{"formula": "Al2InSb3", "sg": "No. 8", "xc": "DFT-PBEsol", "hole eff. mass (directional harmonic avg.) [m₀]": 0.139}
{"formula": "InScO3", "sg": "R32", "xc": "DFT-PBEsol", "remark": "doubtful", "hole eff. mass (directional harmonic avg.) [m₀]": 1.367}
{"formula": "ZnS", "sg": "No. 156", "experimental value": "ZnS (wurtzite, P63mc): hole mass = 0.6 m_e", "xc": "DFT-r2SCAN", "hole eff. mass (directional harmonic avg.) [m₀]": 0.419}
{"formula": "ordered Mg0.375Cd0.125Zn0.5O", "sg": "No. 6", "case": "uniaxial strain ∥ [001]: -2%", "xc": "DFT-PBEsol", "hole eff. mass (directional harmonic avg.) [m₀]": 0.641, "strain energy [meV atom⁻¹]": 2.318, "σ (uniaxial, tension positive) [GPa]": -2.861}
{"formula": "ZnPb2F6", "sg": "No. 139", "case": "under 7.5 GPa", "xc": "rVV10", "hole eff. mass (directional harmonic avg.) [m₀]": 1.185}
{"formula": "ordered SnZr0.5Hf0.5O3", "sg": "No. 123", "xc": "mBJ", "remark": "doubtful", "hole eff. mass (directional harmonic avg.) [m₀]": 0.508}
{"formula": "ordered Mg0.8Zn0.2S", "sg": "No. 87", "xc": "DFT-PBE", "remark": "doubtful", "hole eff. mass (directional harmonic avg.) [m₀]": 0.892}
{"formula": "ordered Ga0.75Al0.25N", "sg": "No. 6", "case": "+4.5% shear deformation between [010] and [001]", "xc": "DFT-PBEsol", "remark": "doubtful", "hole eff. mass (directional harmonic avg.) [m₀]": 0.535}
{"formula": "CdZnTe2", "sg": "R3m", "xc": "DFT-PBEsol", "hole eff. mass (directional harmonic avg.) [m₀]": 0.136}
{"formula": "NaLiMg2F6", "sg": "Amm2", "case": "at 5 GPa", "xc": "DFT (LDA)", "hole eff. mass (directional harmonic avg.) [m₀]": 2.123}
{"formula": "Sn2OF2", "sg": "No. 12", "case": "biaxially strained by +1% in the (001) plane, cell otherwise fixed", "xc": "r2SCAN+rVV10", "remark": "doubtful: the k-points may have missed a band edge, or a crossing of bands", "hole eff. mass (directional harmonic avg.) [m₀]": 0.969}
{"formula": "ordered CuIn0.5Al0.5O2", "sg": "No. 12", "xc": "mBJ", "remark": "doubtful", "hole eff. mass (directional harmonic avg.) [m₀]": 3.784}
{"formula": "LaScO3", "sg": "C2/m", "xc": "DFT (LDA)", "remark": "doubtful", "hole eff. mass (directional harmonic avg.) [m₀]": 1.698}
{"formula": "ZrHfLaKO6", "sg": "No. 216", "xc": "DFT-PBE", "remark": "doubtful", "hole eff. mass (directional harmonic avg.) [m₀]": 1.310}
{"formula": "AlIn6P7", "sg": "No. 119", "case": "under biaxial strain of +3% in the (001) plane", "xc": "DFT (LDA)", "hole eff. mass (directional harmonic avg.) [m₀]": 0.160, "strain energy [meV atom⁻¹]": 12.21, "average in-plane stress (tensile positive) [GPa]": 2.656}
{"formula": "Al3Ga3PSb5", "sg": "No. 156", "xc": "LAK", "hole eff. mass (directional harmonic avg.) [m₀]": 0.170}
{"formula": "ordered GaSe0.75S0.25", "sg": "No. 156", "case": "uniaxial strain ∥ [1-100]: -1%", "xc": "PBE+D3(BJ)", "hole eff. mass (directional harmonic avg.) [m₀]": 0.261, "strain energy [meV atom⁻¹]": 0.758, "σ (uniaxial, tension positive) [GPa]": -0.901}
{"formula": "TaYO4", "sg": "No. 115", "xc": "rSCAN", "hole eff. mass (directional harmonic avg.) [m₀]": 1.293}
{"formula": "MnMg3O4", "sg": "No. 221", "case": "biaxially strained by +2% in the (001) plane, cell otherwise fixed", "xc": "DFT-PBEsol", "remark": "doubtful", "hole eff. mass (directional harmonic avg.) [m₀]": 1.407, "strain energy [meV atom⁻¹]": 7.915}
{"formula": "ordered Sn0.5Ge0.5Si2N4", "sg": "No. 6", "case": "under biaxial strain of +2.4% in the (001) plane", "xc": "GFN1-xTB (tight binding)", "hole eff. mass (directional harmonic avg.) [m₀]": 2.218, "strain energy [meV atom⁻¹]": 18.60, "average in-plane stress (tensile positive) [GPa]": 4.350}
{"formula": "beta-NaS", "sg": "No. 194", "case": "under biaxial strain of +1.5% in the (11-20) plane", "xc": "DFT-PBE", "remark": "doubtful", "hole eff. mass (directional harmonic avg.) [m₀]": 0.950}
{"formula": "Bi2Te2Se", "case": "sheet, biaxial in-plane strain ε = +1.5%", "xc": "DFT-PBEsol", "hole eff. mass (directional harmonic avg.) [m₀]": 0.568}
{"formula": "2H-SiC", "case": "uniaxial strain ∥ [11-20]: -2.25%", "experimental value": "unstrained SiC (phase not stated): hole mass = 1 m_e", "xc": "WC", "hole eff. mass (directional harmonic avg.) [m₀]": 0.690}
{"formula": "Al2ScLaO6", "sg": "No. 164", "xc": "DFT-PBE", "hole eff. mass (directional harmonic avg.) [m₀]": 1.748}
{"formula": "MnCd2S2Se", "sg": "No. 156", "xc": "DFT (LDA)", "remark": "not the ground state", "hole eff. mass (directional harmonic avg.) [m₀]": 0.229, "maximum spin magnetic moment on a single atom [Bohr magnetons]": 4.594}
{"formula": "AlPb2NbO6", "sg": "Amm2", "case": "Amm2 order with 67% unlike pairs", "xc": "DFT-PBE", "hole eff. mass (directional harmonic avg.) [m₀]": 0.568, "relative energy E_rel (reference: Pmm2 ordering) [meV atom⁻¹]": 16.83, "G_Hill [GPa]": 41.51, "Hill Young's modulus EH [GPa]": 113.8, "maximum zone-centre vibrational frequency of the computational cell [cm⁻¹]": 802.5, "Hill-averaged Poisson ratio": 0.370}
{"formula": "ordered MgS0.5Se0.375Te0.125", "sg": "No. 156", "case": "under biaxial strain of +1.5% in the (0001) plane", "xc": "DFT (LDA)", "hole eff. mass (directional harmonic avg.) [m₀]": 0.455}
{"formula": "RuTiO3", "sg": "No. 161", "case": "under 5 GPa", "xc": "DFT-PBEsol", "hole eff. mass (directional harmonic avg.) [m₀]": 0.523}
{"formula": "YScO3", "sg": "No. 161", "case": "uniaxial strain ∥ [0001]: -1.5%", "xc": "mBJ", "hole eff. mass (directional harmonic avg.) [m₀]": 2.071}
{"formula": "ceria (CeO2)", "sg": "No. 225", "case": "biaxially strained by +2% in the (111) plane, cell otherwise fixed", "xc": "MS2", "remark": "doubtful", "hole eff. mass (directional harmonic avg.) [m₀]": 1.445}
{"formula": "InY2ScO6", "sg": "No. 146", "xc": "DFT-PBE", "remark": "doubtful", "hole eff. mass (directional harmonic avg.) [m₀]": 2.995}
{"formula": "hexagonal WO3", "sg": "No. 191", "case": "ε = +1% along [11-20], all other strain components zero", "xc": "DFT-PBE", "remark": "doubtful", "hole eff. mass (directional harmonic avg.) [m₀]": 1.951}